First-principles data

- Sn2GeSi5 [R3m]: PBEsol formation energy 0.13 eV/atom
- In₂Bi₂Te₅ [No. 164]: r2SCAN+D3(BJ) formation energy -0.31 eV/atom
- Pb₂HgSSe₂ [No. 156]: r²SCAN density 6.463 g/cm³, mean distance to the nearest neighbour 2.755 Å, lattice constant a 4.329 Å, lattice constant c 12.74 Å, mean distance from the Pb site to its 4 nearest neighbours 2.944 Å
- GaAl₅P₃Sb₃ [No. 25]: r²SCAN formation energy -0.43 eV/atom
- LaNiAl [P-62m]: LDA density of states within about 0.2 eV of the Fermi level 0.756 states/eV per atom
- MoGeO₂ [No. 12], -3% isotropic strain within the (010) plane: HSE06 (remark: without LO-TO splitting) highest zone-center phonon 640 cm-1
- CuGa₂AsSeS [No. 20]: GW (G0W0 from r2SCAN) calculated band gap 0.58 eV
- TaNi₅ [No. 65]: r²SCAN longest distance from Ta to its first shell of neighbours 2.560 Å
- Y₃CuAl₃Ge₂ [No. 189]: r²SCAN volume 19.6 Å³/atom
- ordered CdS₀.₇₅Se₀.₂₅ [No. 139]: HSE06 formation energy -0.63 eV/atom
- SrZrSO6 [P312], +3.6% shear strain between [11-20] and [0001]: r²SCAN energy relative to the unstrained cell 2.076 meV/atom, shear stress 1.377 GPa
- BaCu2VS4 [I222]: PBEsol formation energy -0.90 eV/atom
- VMoF6 [R-3], +1.5% uniaxial strain along [11-20]: PBEsol lowest optical phonon at the zone centre (negative if imaginary) 101.1 cm⁻¹
- Sr₄SiGeO₈ [No. 22], +1.5% [100]/[001] shear strain: HSE06 mean distance to the nearest neighbour 1.924 Å, shortest distance from O to its first shell of neighbours 1.647 Å, longest distance from O to its first shell of neighbours 1.759 Å
- AcZn₂PAs₂N₂ [No. 42]: rSCAN (remark: doubtful: it includes the strain energy of another functional's geometry) formation energy -0.50 eV/atom
- ordered Mg₀.₆Zn₀.₂Cd₀.₂ [No. 44]: HSEsol bulk modulus 48 GPa